At the PBEsol+DMFT level, Co6Ga2Al4ZnIn (C2/m) shows a theoretical bandgap of 0.0 eV. According to PBEsol, Sb incorporated on the Ge sublattice (Sb_Ge) (8-fold site) in Co7Ge3Si (P3m1) (16.7% Sb) has a unit-cell edge length a of 3.891 Å, a c of 9.874 Å, a mean dopant–neighbour distance over the 8 closest atoms of 2.583 Å and a relative change in volume per atom of 1.612 %. At the HSE06 level, a Ca6IrAg5(100) slab (Cmmm) (7.6 Å film) (remark: doubtful) shows an electronic DOS in a window of about ±0.2 eV centered on the Fermi energy of 0.355 states/eV per atom. At the r²SCAN level, Se incorporated on the Te sublattice (Se_Te) (next to 2 Mg and 2 Zn) in ordered Mg0.25Zn0.75S0.25Te0.75 (Pm) (1 in 12) shows a theoretical largest energy gap near the Fermi level of 1.122 eV and a theoretical HOMO-LUMO gap of 1.122 eV. At the QSGW level, MgBeSnPbAs4 (I-4) shows a theoretical bandgap of 1.0 eV. According to PBEsol+DMFT, Cu incorporated on the Ge sublattice (Cu_Ge) in ilmenite-type ZnGeO3 (1 in 8) has a largest lasting magnetic moment of any d shell in the paramagnetic regime of 0.476 μ_B and a largest unscreened (instantaneous) d-shell local moment of 0.984 μ_B. According to r²SCAN, Mn2TiS4 (Cm) (remark: doubtful) has a cell volume per atom of 19 Å³/atom. At the r2SCAN+D3(BJ)-ATM level, C incorporated on the N sublattice (C_N) (site 3 of 4) in Y3Sc3In2N8 (R-3m) (1 in 24) shows a ΔE_sub of 3.6 eV. At the PBEsol level, MnPd3Ga2 (P4/mmm) shows a frequency of the lowest Γ-point optical mode (negative values denote imaginary frequencies) of 58.77 cm-1. According to LDA, neutral H in an interstitial position (H_i) in TiMo3Se8 (P-6m2) (36-atom cell, from the pure elements) (remark: doubtful: it includes the strain energy of another functional's geometry) has an energy of formation of -0.6 eV. At the vdW-DF-cx level, Sn incorporated on the Ga sublattice (Sn_Ga) in GaB4P5 (R3m) (1 in 4) shows an electronic DOS in a window of about ±0.4 eV centered on the Fermi energy of 0.148 states/eV per atom. According to HISS, a Mg3ZrCu4(10-10) slab (R-3m) (6.4 Å film) has an electronic DOS in a window of about ±0.2 eV centered on the Fermi energy of 0.383 states/eV per atom. At the r²SCAN level, Cu4GaFe3S8 (C2) (remark: not the ground state) shows a magnetic moment of 0.8 Bohr magnetons per atom. According to r²SCAN, a TiV2Ru(110) slab (F-43m) (4.2 Å film) has an average nearest-neighbor distance of 2.415 Å, a slab thickness d between the centres of the outermost atoms of 2.419 Å and a minimum nearest-neighbour distance of 2.351 Å. According to HSE06, a SrHOBr(11-20) slab (P6_3mc) (10.4 Å film) has an electron affinity of 1.5 eV. At the SevenNet-0 (machine-learned potential) level, Mg3In (P6_3/mmc) shows a cell volume per atom of 23 Å³/atom. According to PBEsol, MgCuAs (P6_3mc) has a formation energy per atom of -0.3 eV/atom. At the MS0 level, SrCa3Cu4 (P3m1) shows an electronic DOS in a window of about ±0.4 eV centered on the Fermi energy of 0.582 states/eV per atom. According to LDA, Ag2FeCuAs2O8 (P-4) has an electronic DOS in a window of about ±0.4 eV centered on the Fermi energy of 0.379 states/eV per atom, a degree of spin polarisation around EF of -44.03 % and a largest atomic spin magnetic moment of 3.717 μ_B. At the LDA level, a Sc4Au3Ge(10-10) slab (R-3m) (5.5 Å film) shows a theoretical bandgap of 0.0 eV. According to PBEsol, a Cs2ThI6(111) slab (Fm-3m) (6.9 Å film) has a surface energy σ of 0.0 J/m^2. According to PBEsol, an ordered MgIn0.75Ga0.25(110) slab (P4/mmm) (9.1 Å film) has a surface energy σ of 0.7 J/m^2. At the PET-MAD-S 1.6 (machine-learned potential) level, Te incorporated on the Se sublattice (Te_Se) (6-fold site) in ScAgSe2 (R3m) (1 in 14) shows a ΔE_sub of 0.6 eV. At the r²SCAN level, a neutral Rh antisite on the Sc site (Rh_Sc) in LaScRhSi2 (I-4m2) (25-atom cell) shows an electronic DOS in a window of about ±0.4 eV centered on the Fermi energy of 0.406 states/eV per atom.